First-principles data

According to HSE, O-site Cl in amorphous In-Ga mixed oxide ([In]:[Ga] = 1:2) (at an O site originally bonded to Ga at 1.88 Å, Ga at 1.94 Å, Ga at 2.03 Å, Ga at 2.07 Å) (remark: a learned potential made the glass; not checked against measurements; one site in one model; one of its charges may have a lower form; includes a lasting rearrangement of the glass) has a (−/+) transition level below the conduction band of -0.70 eV.
At the HSE level, a Mo interstitial in rhombohedral AlF3 (remark: a lower state may be missing; less sure for a partly filled d or f shell; a charge may not be stable; the host's gap may be too narrow; this method missed its lab check) shows a (3−/2−) triple acceptor level below the conduction band of 0.13 eV.
According to r2SCAN+rVV10 + SOC, Hf_B defect in a freestanding h-BN monolayer (remark: depends on the cell's size; the electrons may not be bound; the conduction band edge is a weakly bound state; such values missed their lab check) has a (−/0) acceptor level below the conduction band of -0.08 eV.
According to HISS, single hydrogen atom at an oxygen vacancy site in amorphous In-W-Zn oxide, cation ratio In:W:Zn = 3:1:2 (mean over sites) (remark: a learned potential made the glass; not checked against measurements; single trapped electrons weren't searched, and may be lower in hybrids; at some sites another trap is over 1 eV lower) has a (−/+) transition level below the conduction band of 0.12 eV and a CTL (+1/-1) depth from the CBM, including any downhill hop at each charge of -0.07 eV.